{"compound": "Al1 P4 Si2 Tl1", "space_group": "P-42m, no. 111", "method": "r2SCAN+rVV10", "volume [A^3/atom]": 27.2}
{"compound": "K2NiF4-type Cs₂CdCl₄", "method": "r2SCAN", "E_ST(h⁺) [eV]": 0.87, "position of the hole polaron level relative to the valence band edge [eV]": 2.61, "energy barrier for small-polaron hopping of holes [eV]": 0.20}
{"compound": "Ca1 Se3 Si1", "space_group": "P2₁/c, no. 14", "method": "HSE06", "computed band gap E_g [eV]": 3.27}
{"compound": "As2 Cu3 Rb3", "space_group": "P6₃mc, no. 186", "method": "r2SCAN+rVV10", "mass density [g/cm³]": 4.22, "energy relative to competing phases [meV atom⁻¹]": 59, "cohesion energy [eV atom⁻¹]": 2.92}
{"compound": "Cr1 O5 Ti1", "space_group": "P4/n, no. 85", "method": "r2SCAN+rVV10", "net magnetization [μB per atom]": 0.00}
{"compound": "B1 Cl1 Y1", "space_group": "P-3m1, no. 164", "method": "r2SCAN+rVV10", "net magnetization [μB per atom]": 0.05}
{"compound": "OV⁰ defect in cubic SiC with one carbon atom in a back position at a strain of (−1, −1, 0)%", "method": "Our DFT code (r2SCAN)", "zero-phonon line [eV]": 1.444, "total Huang–Rhys factor S": 1.58, "radiative lifetime (τ_r) [ns]": 18.9}
{"compound": "beryllium-doped GaAs containing 50 mol% GaP, with a dopant concentration of 10^17.25 cm⁻³, after growth in 10^−1 bar of hydrogen at 600 °C and anion share 0.4 followed by annealing at 475 °C", "method": "VASP (PBEsol with hybrid band edges)", "remark": "in holes, at the solubility limit", "log₁₀(doping limit/cm⁻³)": 18.94}
{"compound": "Ca3YNi6", "space_group": "Cm", "method": "r2SCAN", "volume [A^3/atom]": 17.6}
{"compound": "(211) Pd1 Re1 Zr2 surface", "space_group": "Fm-3m, no. 225", "method": "r2SCAN+rVV10", "workfunction [eV]": 3.74}
{"compound": "F6 Na3 Rh1", "space_group": "P2₁/c, no. 14", "method": "r2SCAN+rVV10", "volume [A^3/atom]": 12.2}
{"compound": "KLiY2O4", "space_group": "P2/m", "system": "element: Li, temperature: 600, vacancies: 2", "method": "PET-MAD corrected by r2SCAN, by classical dynamics", "base-10 logarithm of the lithium tracer diffusivity D* (or its upper bound) at 600 K and 2% vacancies on the Li sublattice, by MD using a DFT-corrected machine-learning potential [cm²/s]": -5.54, "log₁₀ of the 600 K Li ionic conductivity σ (Li vacancy fraction 2%, may be an upper limit) [log₁₀ of S/cm]": -0.84, "Arrhenius activation energy of lithium diffusivity with 2% of lithium sites unoccupied from MD simulations using a DFT-corrected machine-learning potential [eV]": 0.34}
{"compound": "cristobalite-type BPO₄", "space_group": "I-4, no. 82", "method": "r2SCAN", "net magnetization [μB per atom]": 0.00}
{"compound": "Ni4 Si4 Y3", "space_group": "I4/mmm, no. 139", "method": "r2SCAN", "mass density [g/cm³]": 5.66, "cohesion energy [eV atom⁻¹]": 5.34, "N(E_F) [per eV per atom]": 0.683}
{"compound": "rock-salt LuN", "method": "r2SCAN", "G-modulus [GPa]": 155, "Young's modulus E [GPa]": 364}
{"compound": "(001) In2 Lu4 Se7 surface", "space_group": "Amm2, no. 38", "method": "r2SCAN+rVV10", "surface energy per unit area [J/m^2]": 0.54}
{"compound": "K2BaTe2", "space_group": "P-3m1", "method": "r2SCAN+rVV10", "mass density [g/cm³]": 3.64, "energy relative to competing phases [meV atom⁻¹]": 47, "cohesion energy [eV atom⁻¹]": 3.34}
{"compound": "Cd1 Lu2 Mg1 Ni1", "space_group": "Amm2, no. 38", "method": "r2SCAN", "volume [A^3/atom]": 21.7}
{"compound": "Y5AgSn2", "space_group": "Cmcm", "system": "(001) surface", "method": "r2SCAN", "surface energy per unit area [J/m^2]": 1.01}
{"compound": "Ag1 Te2 Y1", "space_group": "P3m1, no. 156", "method": "r2SCAN", "net magnetization [μB per atom]": 0.00}
{"compound": "Br2 F6 Na3 Ta1", "space_group": "P-1, no. 2", "method": "r2SCAN+rVV10", "mass density [g/cm³]": 3.90, "energy relative to competing phases [meV atom⁻¹]": 38, "cohesion energy [eV atom⁻¹]": 4.55}
{"compound": "Ac1 Li2 Rh3", "space_group": "P6/mmm, no. 191", "method": "r2SCAN", "remark": "the magnetic order is undecided", "net magnetization [μB per atom]": 0.00}
{"compound": "(001) Ba1 Pt1 Zn1 surface", "space_group": "P4/nmm, no. 129", "method": "r2SCAN+rVV10", "workfunction [eV]": 2.13}
{"compound": "(211) Mg1 Ni2 Pr2 surface", "space_group": "P4/mbm, no. 127", "system": "spin-unpolarized", "method": "r2SCAN", "surface energy per unit area [J/m^2]": 1.03}
{"compound": "(100) double perovskite Ba₂YSbO₆ surface", "method": "r2SCAN", "surface energy per unit area [J/m^2]": 1.17}
{"compound": "I6 Sn1 Th1", "space_group": "P2₁/m, no. 11", "method": "r2SCAN+rVV10", "volume [A^3/atom]": 38.0}
{"compound": "Rh1 V1", "space_group": "Cmmm, no. 65", "system": "double counting: fixed, kelvin: 600", "method": "PBEsol+DMFT at 600 K with a fixed double counting, paramagnetic", "DMFT gap in the paramagnetic phase [eV]": 0.0, "correlation-induced mass enhancement calculated with DMFT": 1.4, "DMFT electronic specific heat coefficient per formula unit [mJ/(mol K²)]": 6.2, "largest long-lived local moment of the paramagnet along a single axis from dynamical mean-field theory [μB]": 0.4, "largest equal-time local moment along one axis in DMFT [μB]": 1.90}
{"compound": "CdTh(AsO4)2", "space_group": "I-4m2", "method": "r2SCAN+rVV10", "m_e* [mₑ]": 0.41}
{"compound": "(001) Li2 S4 Sn1 Sr1 surface", "space_group": "I-42m, no. 121", "method": "r2SCAN+rVV10", "semilocal ionization energy [eV]": 5.70, "electron affinity at the semilocal level [eV]": 2.74}
{"compound": "Si: silicon with 3 N added, in charge state +1, structure 472684", "method": "Our DFT code (PBEsol)", "energy change from the start [eV]": -3.95}
{"compound": "Cl1 Mo1 Nb1 O5", "space_group": "P2₁/m, no. 11", "method": "r2SCAN+rVV10", "net magnetization [μB per atom]": 0.00}
{"compound": "hole polaron in MgO strained by +0.5% and +0.5%", "method": "Our DFT code (PBEsol+U)", "self-localization energy [eV]": 0.299, "polaron hopping barrier [eV]": 0.390, "optical trap energy [eV]": 1.90}